{"formula": "Σ9 (221) symmetric tilt grain boundary about the [1-10] axis in CsCl-type NiAl with W in place of Al", "case": "solute coverage 1.35 atoms/nm²", "xc": "PBEsol + Landauer transport", "remark": "the same calculation in r2SCAN missed its lab check on pure metals' clean boundaries; a lower structure may exist; may not be converged", "segregation-induced change in GB specific resistance [fΩ m²]": 0.1, "specific resistance [fΩ m²]": 1.16, "average electron reflection coefficient [%]": 55.4, "Landauer conductance per unit cross-sectional area [×10¹⁵ S/m²]": 0.4754}
{"formula": "cubic (zinc-blende) ZnS(110) with a 1:1 H2S:top-layer Zn ratio, one third of the H2S split to SH + H", "case": "O atom (in HO2; bonded to O, and to S of the surface) of reacted O3 (split into HO2 (with H from the slab, on S) and HOS (with SH from the slab, on Zn)), coverage 0.82 × 10¹⁴ cm⁻²", "xc": "PBEsol ΔSCF on r2SCAN+rVV10 geometries", "remark": "not checked against measurements; the surface is metastable, as it has a lower form; other products may be lower; less sure, as electrons probably drifted into a level that the hole pulls down", "O 1s BE shift (reference: O attached to O in O3 vapor) [eV]": -2.42}
{"formula": "ordered Hf0.5Zr0.5O2", "sg": "Pc, #7", "case": "lanthanum-for-hafnium substitution complexed with a tungsten-for-hafnium substitution, polar orthorhombic phase, Hf and Zr in alternate (001) planes, charge -2, spin 3/2, about C1 symmetry, nucleus: La with 8 O at 2.23 to 3.00 Å, part of the defect, 3.44 Å from the atom with the most spin", "xc": "r2SCAN on HSE06 geometries", "remark": "hardly checked against measurements for such a metal; the isotropic part lacks core polarization", "¹³⁹La isotropic hyperfine coupling constant [MHz]": -1.26, "¹³⁹La dipolar hyperfine term A_dip (A∥ = A_iso + 2A_dip) [MHz]": -0.15}
{"formula": "2H-aluminum nitride", "case": "cobalt-for-aluminum substitution, charge +1, spin 5/2, about C3v symmetry, nucleus: Co with 4 N at 1.90 Å, part of the defect and with the most spin", "xc": "DD-PBE0 on HSE06 geometries", "remark": "transition-metal guests' couplings missed their lab check; the orbital term is left out, and may be large", "A_iso(⁵⁹Co) [MHz]": -138, "axial part (A_∥ − A_iso)/2 of the ⁵⁹Co hyperfine coupling [MHz]": 0.83}